DFT results

- cubic GaP (F4̄3m, No. 216), N solute atom at an P lattice site, coherent TB on (111),, ortho-twin, in the 0 charge state: HSE06 on r²SCAN geometries (VASP) (remark: not checked against measurements) segregation energy (on the site nearest the fault plane, negative if bound) 0.005 eV, segregation energy (on the lowest site near the fault, negative if bound) 0.001 eV